Calculated properties

Mn on Mo's site beside an adatom of H in free-standing monolayer 2H-MoSe2 | HSE06 (remark: the same atoms are lower as another defect; such sites, shapes and spins missed their lab check) | distance from the Mn atom to its nearest neighbour, Se (charge +1): 2.42 Å | Bader charge of the Mn atom (charge +1): 0.99 e | distance from the H atom to its nearest neighbour, Se (charge +1): 1.48 Å | height of the H atom above the sheet's outer atomic plane (charge +1): 1.21 Å | Bader charge of the H atom (charge +1): -0.06 e | distance from the Mn atom to its nearest neighbour, Se (charge 0): 2.41 Å
bare Ti(0001), etch step CH3Cl(g) → CH3 (on 3 Ti) + Cl (on 3 Ti) (CH3Cl breaking its C-Cl bond), 1.19 nm² cell | RPBE//r²SCAN+rVV10 (remark: not checked against measurements; its electronic state is in doubt; r2SCAN+rVV10's magnetism here may be an artefact; the saddle may be that of another motion) | activation barrier (from the adsorbed state): 0.02 eV | transition-state energy (relative to the separated reactants): -0.06 eV | reverse barrier: 3.23 eV
R3m InGaZnO4 with 25% of the Zn atoms replaced by Ti (3.1×10²¹ cm⁻³), Ga and Zn ordered into separate layers, periodic C_1h impurity centers in the neutral charge state, lattice vectors from r2SCAN before doping, SOC off | HSE06 on r²SCAN geometries (remark: not checked against measurements; another form is close in energy, and other methods may prefer it; unreliable, as the coarse k-mesh may polarize the carriers falsely) | spin splitting of the conduction band edge (minority minus majority): 0.033 eV
boundary diffusion of Sb in hcp Ru along the (10-12)[1-210] symmetric tilt boundary | PBEsol (remark: the same calculation in r2SCAN missed its lab check) | segregation energy from its most stable site in bulk Ru (negative if bound): -0.42 eV
rhombohedral lanthanum aluminium oxide (No. 167), palladium-for-aluminum substitution (PdAl), atoms exchanged with reservoirs of the pure elements | r²SCAN with HSE06 band edges (remark: not checked against measurements) | formation energy with Fermi level in mid gap: 8.51 eV | most stable charge with Fermi level in mid gap: 1 e
In-Ga-Zn oxide (amorphous, 1:4:1 metal atomic ratio), O atom (bonded to 2 Ga and 1 Zn; 3.08 Å from the defect) at an O vacancy (charge +2; the missing O was bonded to 1 In and 2 Ga; nearest metals Ga at 2.6 Å, In at 2.6 Å, Ga at 2.8 Å, Ga at 3.0 Å and Ga at 3.2 Å) | LAK on r²SCAN geometries (remark: such values missed their lab check; a learned potential made the glass) | quadrupole coupling C_Q of ¹⁷O: 4.40 MHz
the gas-phase reaction HfCpCl3 + SiH3NHSiH3 → Hf(N(SiH3)2)CpCl2 + HCl, second reactant: a molecular model of an imide bridge; surface modeled: silicon nitride | ωB97X-D3(BJ) | reaction entropy at 298 K and 1 bar: -50.0 J/(mol K)
In-Ga-Zn oxide (amorphous, 5:1:6 metal atomic ratio), O atom (bonded to 3 In; 3.34 Å from the defect) at two interstitial H from a split H2 (charge 0; as one H on metal and a hydroxyl; the metals nearest to either H are Zn at 1.7 Å, Zn at 1.8 Å, In at 2.7 Å, Zn at 2.7 Å and Zn at 2.7 Å) | r2SCAN (remark: not checked against measurements; a learned potential made the glass; with the core hole its sign may differ) | initial-state O 1s binding-energy shift (relative to its element's mean in the defect-free film): -0.04 eV | initial-state O 1s binding-energy shift (relative to the same atom without the defect): 0.07 eV
surface-hydroxylated anatase TiO2(001) (4.7 OH_t/nm²), surface O atom (bonded to Ti; accepting an H bond from N, accepting an H bond from O; 0.2 Å below the adsorbate-free surface's top heavy atom) beside the adsorbed product of the step (O)2Ti(NMe2)2* + H2O → (O)2Ti(NMe2)(OH)* + HNMe2 (earlier: Ti(NMe2)4 binds at O-H and loses NMe2 as HNMe2, then the grafted group loses NMe2 as HNMe2 to another O-H), 0.78 nm⁻² coverage | r²SCAN on r²SCAN+rVV10 geometries (remark: the real surface's full reconstruction is left out; one NMe2 had taken a further hydrogen beforehand, which the equation doesn't show; the product may have lower forms) | Bader charge of O (ground state): -1.07 e | Bader charge of O (with the core hole, counting its charge): -0.67 e
Zn4SeS3 (P-43m), interstitial Ag, an ordered alloy, with the pure elements as reservoirs | HSE06 (remark: a lower state may be missing; not checked against measurements) | formation energy with Fermi level in mid gap: 2.02 eV | most stable charge with Fermi level in mid gap: 1 e | formation energy with Fermi level at valence band top (charge +1): 0.50 eV | formation energy with Fermi level at valence band top (charge -1): 6.49 eV
an O vacancy near the interface of SiO2 on Si3N4 (model 2), 0.6 Å into the amorphous SiO2 from interface 1, at a site bonded to 2 Si | HISS (remark: one site in one model; the same calculation in HSE06 missed its lab check) | transition level above valence band of amorphous Si3N4 (+2/0): 1.17 eV | transition level above valence band of amorphous Si3N4 (0/-1): 3.99 eV
clean m-ZrO2(001), surface O atom (bonded to 2 Zr, and to Si of the adsorbate; 0.1 Å above the adsorbate-free surface's top heavy atom) beside reacted SiMe3Cl (split into C3H9Si (on O) and Cl (on Zr)), 0.93 nm⁻² coverage | HSE06 ΔSCF on r²SCAN+rVV10 geometries (remark: its lab check passed, but had no case like this; the surface is metastable, as it has a lower form; other products may be lower) | core-level O 1s binding energy (from the vacuum level of the adsorbate-free surface, calibrated to one measured line): 536.43 eV | core-level O 1s binding-energy shift (relative to the substrate's own line): 0.75 eV
CH3 adsorbed on Si-terminated C54-TiSi2(111) precovered with 10.3 Cl per nm², 1.36 nm² cell | optB88-vdW//rev-vdW-DF2 (remark: the same calculation in rev-vdW-DF2 missed its lab check on clean surfaces; the surface itself rearranges; the layer rearranges into a lower form than its reference; an adsorbed state may be short-lived; the layer has a lower arrangement that the search missed; may include a further rebuilding of the surface) | adsorption energy (negative if bound): -1.85 eV
bilayer GaSe-structure Ga2SeTe in AbbA CbbC stacking with Se faces meeting at the interface (Te-Ga-Ga-Se below, Se-Ga-Ga-Te above), site order: bottom to top, uppercase = anion | rev-vdW-DF2 (remark: not checked against measurements; sensitive to the choice of valence shells) | energy relative to AbbA BaaB stacking: -14.09 meV per unit cell | interlayer spacing between the facing atomic planes: 3.044 Å
reaction Cu(Me-amd)* → Cu* + Me-amd* on Al-terminated θ-CuAl2(001) precovered with 15.7 Al per nm², 1.46 nm² cell, Me-amd: N,N'-dimethylacetamidinate | harmonic transition-state theory on optB88-vdW//rev-vdW-DF2 (remark: the same calculation in rev-vdW-DF2 missed its lab check on clean surfaces' barriers; the surface itself rearranges; an adsorbed state may be short-lived; may be too fast, as any rise to the separated fragments isn't counted) | log10 of the forward rate constant in s⁻¹ (200 °C): 8.3 | log10 of the forward rate constant in s⁻¹ (300 °C): 9.1 | log10 of the forward rate constant in s⁻¹ (400 °C): 9.6
hafnon (hafnium(IV) silicate), lanthanum-for-hafnium substitution (LaHf), charge +1, spin 1, about C1 symmetry, nucleus: O with 1 Si at 1.60 Å, 1 Hf at 2.12 Å and 1 La at 2.44 Å, 2.42 Å from the atom with the most spin | r²SCAN on HSE06 geometries (remark: the defect's images may have set the spin's place) | quadrupole coupling eQVzz/h of ¹⁷O: 3.48 MHz | net spin on the atom (in its Voronoi cell): 0.100 electrons
bare Au(111), ordered monolayer of the alcohol C8H18O (R-OH → RO* + ½ H2, R = octyl), 4.58 molecules per nm², 1 per cell | BEEF-vdW on rev-vdW-DF2 geometries (remark: this kind of calculation missed its lab check; such changes were mostly too negative; without the herringbone reconstruction) | change in work function on coating: -0.61 eV
hexagonal lanthanum sesquioxide, vacancy-fluorine pair (VLa–FO), charge -3, spin 1/2, on the O site with 4 La at a mean 2.39 Å, about Cs symmetry, nucleus: La with 7 O at 2.35 to 2.80 Å, 3.76 Å from the atom with the most spin, mean of 2 alike | HSE06 (remark: hardly checked against measurements for such a metal; the orbital term is left out, and may be large; the isotropic part lacks core polarization) | isotropic ¹³⁹La hyperfine coupling a: -10.9 MHz | axial ¹³⁹La hyperfine coupling b (A∥ = a + 2b): 3.41 MHz
monoclinic hafnium(IV) oxide, tungsten in an interstitial position (W_i), total magnetic moment 1 μB for q = +5 and 0 μB for q = +4 | HISS (remark: the spin is unsure; an unsure charge correction) | mass-weighted displacement ΔQ between the charge states (+5/+4): 1.93 amu^½ Å | largest displacement of an atom between the charge states (+5/+4): 0.10 Å
gallium mononitride (GaN), phosphorus-manganese pair (PN–MnGa), charge +1, spin 3/2, about Cs symmetry, nucleus: Ga with 4 N at 1.93 to 1.95 Å, 3.29 Å from the atom with the most spin, mean of 2 alike | DD-PBE0 on HSE06 geometries (remark: the isotropic part lacks core polarization) | isotropic ⁶⁹Ga hyperfine coupling a: 21.9 MHz | axial ⁶⁹Ga hyperfine coupling b (A∥ = a + 2b): 1.66 MHz
reaction Al(C2H5)3* → Al(C2H5)2* + C2H5* on Al/Ni-terminated NiAl(110) precovered with 3.0 Me-amd per nm², 1.64 nm² cell, Me-amd: N,N'-dimethylacetamidinate | optB88-vdW//rev-vdW-DF2 (remark: the same calculation in rev-vdW-DF2 missed its lab check on clean surfaces' barriers; the barrier may be too high, as the path starts above the reactants' lowest state) | activation barrier from the adsorbed reactant: 1.91 eV | energy of the transition state relative to the gas-phase reactant: 1.12 eV
zinc monoxide (ZnO), sulfur-for-oxygen substitution (SO), charge 0, C3v symmetry, local vibrational mode: the highest of 2, 2-fold degenerate, in a phonon gap | r2SCAN | share of the mode's kinetic energy (on the defect's S): 0.69 | share of the mode's kinetic energy (on a Zn 2.24 Å from the defect's S, the highest in share of 3 such): 0.07 | share of the mode's kinetic energy (on a Zn 2.24 Å from the defect's S, the 2nd highest in share of 3 such): 0.07 | share of the mode's kinetic energy (on a Zn 2.24 Å from the defect's S, the 3rd highest in share of 3 such): 0.07
β-Ga2O3(010) without adsorbates, reaction H2O → OH* + H* (dissociative adsorption), 1.37 nm² supercell | r²SCAN+rVV10 | length of the new H-O bond in the product: 1.02 Å | length of the new O-Ga bond in the product: 1.84 Å
1.3×10²¹ cm⁻³ Pb-doped SiC (polytype 4H, P63mc, C-site dopant fraction 2.78%), uncharged dopants in a regular array, each on a hexagonal site next to 4 silicon atoms, r2SCAN lattice as before doping, 3m symmetry at the dopant, SOC ignored | TASK on r²SCAN geometries (remark: not checked against measurements; another form is close in energy, and other methods may prefer it) | shift on doping of the lowest level into which the valence band edge splits: -0.215 eV | spectral weight of the lowest level into which the valence band edge splits: 78 % | shift on doping of the second-lowest level into which the valence band edge splits: 1.673 eV | spectral weight of the second-lowest level into which the valence band edge splits: 15 %